Calculated properties

BPSG with an atomic ratio B:P:Si = 3:2:14 (modeled as Si28B6P4O75), reaction P=O + H2 → P(H)-OH of one molecule with one P=O bond, at one 1.46 Å bond picked for a low transition state, with the attacked P bonded to O at 1.46, O at 1.55, O at 1.57 and O at 1.57 Å, and the double bond's O to 1 P, at the transition state; r²SCAN+rVV10 (remark: the glass is a bond-switching model; the highest of 2 saddles; a higher saddle may lie on the way); interatomic distance of the attacked P from the double-bond O: 1.59 Å; internuclear distance r between the target phosphorus and the molecule's hydrogen atom that attacks it: 1.60 Å; H(attacking)–H(transferred) distance: 1.96 Å; distance from the double bond's O to the transferred H: 0.98 Å